DFT results

At the r2SCAN level, Ca2Pt6Ge3 in P-62m shows a Pt 5d orbital occupancy per atom of 9.1, an occupied Pt 5d band center relative to the Fermi level of -3.40 eV, a Ge 4s orbital occupancy per atom of 1.5, an occupied Ge 4s band center relative to the Fermi level of -9.49 eV, a Ge 4p orbital occupancy per atom of 3.0 and an occupied Ge 4p band center relative to the Fermi level of -4.13 eV.

At the r2SCAN level, LaPd2SnAs in P4/nmm shows a Sn 5s orbital occupancy per atom of 1.4, an occupied Sn 5s band center relative to the Fermi level of -7.68 eV, a Sn 5p orbital occupancy per atom of 2.8, an occupied Sn 5p band center relative to the Fermi level of -2.67 eV, an As 4s orbital occupancy per atom of 1.6 and an occupied As 4s band center relative to the Fermi level of -11.21 eV.

At the r2SCAN level, KCdZnF6 in P312 shows a K 3p orbital occupancy per atom of 6.0, an occupied K 3p band center relative to the Fermi level of -9.61 eV, a Cd 4d orbital occupancy per atom of 9.9, an occupied Cd 4d band center relative to the Fermi level of -5.21 eV, a Zn 3d orbital occupancy per atom of 9.7 and an occupied Zn 3d band center relative to the Fermi level of -4.31 eV.

According to r²SCAN+rVV10, SrCoSi in P4/nmm has a Co 3d orbital occupancy per atom of 8.1, an occupied Co 3d band center relative to the Fermi level of -1.96 eV, a Si 3p orbital occupancy per atom of 3.3 and an occupied Si 3p band center relative to the Fermi level of -2.96 eV.

According to r2SCAN, MgPd3Zn3 in R-3m has a Pd 4d orbital occupancy per atom of 9.6, an occupied Pd 4d band center relative to the Fermi level of -3.41 eV, a Zn 3d orbital occupancy per atom of 10 and an occupied Zn 3d band center relative to the Fermi level of -7.39 eV.

At the r2SCAN level, CsTi2(PO3F)2(PO4)F2 in P2/c shows a Cs 5p orbital occupancy per atom of 6.0, an occupied Cs 5p band centre relative to the VBM of -5.57 eV, a Ti 3d orbital occupancy per atom of 1.9, an occupied Ti 3d band centre relative to the VBM of -3.95 eV, a P 3p orbital occupancy per atom of 1.0 and an occupied P 3p band centre relative to the VBM of -5.15 eV.

According to r²SCAN+rVV10, Li3PaTe4 in P2/c has a Pa 6d orbital occupancy per atom of 2.9, a Pa 5f orbital occupancy per atom of 1.7, an occupied Pa 5f band centre relative to the VBM of -0.97 eV, a Te 5s orbital occupancy per atom of 1.7, an occupied Te 5s band centre relative to the VBM of -10.14 eV and a Te 5p orbital occupancy per atom of 4.6.

According to r2SCAN, La2Au2Al3 in C2/m has a La 5d orbital occupancy per atom of 2.3, an occupied La 5d band center relative to the Fermi level of -2.15 eV, a La 4f orbital occupancy per atom of 0.2, an occupied La 4f band center relative to the Fermi level of -1.77 eV, an Au 5d orbital occupancy per atom of 9.5 and an occupied Au 5d band center relative to the Fermi level of -5.20 eV.

At the r2SCAN level, Ti6RuTe2 in P-62m shows a Ti 3d orbital occupancy per atom of 3.0, an occupied Ti 3d band center relative to the Fermi level of -1.63 eV, a Ru 4d orbital occupancy per atom of 7.3, an occupied Ru 4d band center relative to the Fermi level of -2.88 eV, a Te 5s orbital occupancy per atom of 1.6 and an occupied Te 5s band center relative to the Fermi level of -13.36 eV.

At the r2SCAN level, AlB2-type BaGa2 in P6/mmm shows a Ba 5p orbital occupancy per atom of 6.0, an occupied Ba 5p band center relative to the Fermi level of -13.70 eV, a Ga 4s orbital occupancy per atom of 1.2, an occupied Ga 4s band center relative to the Fermi level of -6.21 eV, a Ga 4p orbital occupancy per atom of 2.6 and an occupied Ga 4p band center relative to the Fermi level of -2.06 eV.

At the r2SCAN level, CaMgPd2In4 in Amm2 shows a Pd 4d orbital occupancy per atom of 9.4, an occupied Pd 4d band center relative to the Fermi level of -3.35 eV, an In 5s orbital occupancy per atom of 1.2, an occupied In 5s band center relative to the Fermi level of -5.81 eV, an In 5p orbital occupancy per atom of 2.4 and an occupied In 5p band center relative to the Fermi level of -2.91 eV.

According to r2SCAN, Ca6Pd5Cu in Immm has a Pd 4d orbital occupancy per atom of 9.7, an occupied Pd 4d band center relative to the Fermi level of -2.71 eV, a Cu 3d orbital occupancy per atom of 9.9 and an occupied Cu 3d band center relative to the Fermi level of -2.73 eV.

According to r2SCAN, Y8CoSn2 in C2/m has an Y 4d orbital occupancy per atom of 2.0, an occupied Y 4d band center relative to the Fermi level of -1.32 eV, a Co 3d orbital occupancy per atom of 7.9, an occupied Co 3d band center relative to the Fermi level of -1.81 eV, a Sn 5s orbital occupancy per atom of 1.4 and an occupied Sn 5s band center relative to the Fermi level of -7.54 eV.

At the r2SCAN level, LaYNiPd in Amm2 shows a Ni 3d orbital occupancy per atom of 8.9, an occupied Ni 3d band center relative to the Fermi level of -1.61 eV, a Pd 4d orbital occupancy per atom of 9.2 and an occupied Pd 4d band center relative to the Fermi level of -3.62 eV.

At the r2SCAN level, TaCoAu in I4mm shows a Ta 5d orbital occupancy per atom of 4.1, an occupied Ta 5d band center relative to the Fermi level of -3.07 eV, a Co 3d orbital occupancy per atom of 7.8, an occupied Co 3d band center relative to the Fermi level of -2.15 eV, an Au 5d orbital occupancy per atom of 9.5 and an occupied Au 5d band center relative to the Fermi level of -5.77 eV.

At the r2SCAN level, ErRhIn in P-62m shows an In 5p orbital occupancy per atom of 2.1 and an occupied In 5p band center relative to the Fermi level of -2.73 eV.

According to r2SCAN, NiInIO6 in P42nm has a Ni 3d orbital occupancy per atom of 8.2, an occupied Ni 3d band centre relative to the VBM of -1.43 eV, an In 5s orbital occupancy per atom of 0.5, an occupied In 5s band centre relative to the VBM of -6.25 eV, an In 5p orbital occupancy per atom of 0.7 and an occupied In 5p band centre relative to the VBM of -4.72 eV.

At the r2SCAN level, FePdSb4 in P2/m shows a Fe 3d orbital occupancy per atom of 7.0, an occupied Fe 3d band center relative to the Fermi level of -2.05 eV, a Pd 4d orbital occupancy per atom of 9.2, an occupied Pd 4d band center relative to the Fermi level of -4.00 eV, a Sb 5s orbital occupancy per atom of 1.7 and an occupied Sb 5s band center relative to the Fermi level of -9.49 eV.

According to r²SCAN+rVV10, C10H14Cl2N10O in P2/c has a N 2p orbital occupancy per atom of 3.7, an occupied N 2p band centre relative to the VBM of -5.06 eV, a Cl 3p orbital occupancy per atom of 5.7 and an occupied Cl 3p band centre relative to the VBM of -0.87 eV.

At the r2SCAN level, La2Au3Ga4Ge in P-4m2 shows a La 5d orbital occupancy per atom of 2.1, an occupied La 5d band center relative to the Fermi level of -2.50 eV, a La 4f orbital occupancy per atom of 0.2, an occupied La 4f band center relative to the Fermi level of -1.88 eV, an Au 5d orbital occupancy per atom of 9.5 and an occupied Au 5d band center relative to the Fermi level of -5.30 eV.

According to r2SCAN, Ti4CSb2 in Pbam has a Ti 3d orbital occupancy per atom of 3.0, an occupied Ti 3d band center relative to the Fermi level of -2.00 eV, a C 2p orbital occupancy per atom of 3.4, an occupied C 2p band center relative to the Fermi level of -3.69 eV, a Sb 5s orbital occupancy per atom of 1.6 and an occupied Sb 5s band center relative to the Fermi level of -10.27 eV.

At the r2SCAN level, Hf2IrPt5 in Pbam shows a Hf 5d orbital occupancy per atom of 2.9, an occupied Hf 5d band center relative to the Fermi level of -3.92 eV, an Ir 5d orbital occupancy per atom of 8.0, an occupied Ir 5d band center relative to the Fermi level of -2.97 eV, a Pt 5d orbital occupancy per atom of 8.9 and an occupied Pt 5d band center relative to the Fermi level of -3.84 eV.

According to r²SCAN+U, BaCo(SeO3)2 in C2/c has an O 2p orbital occupancy per atom of 5.0 and an occupied O 2p band centre relative to the VBM of -2.85 eV.

According to r2SCAN, PdPtZnGa in F-43m has a Ga 4s orbital occupancy per atom of 1.2, an occupied Ga 4s band center relative to the Fermi level of -7.79 eV, a Ga 4p orbital occupancy per atom of 2.5 and an occupied Ga 4p band center relative to the Fermi level of -4.44 eV.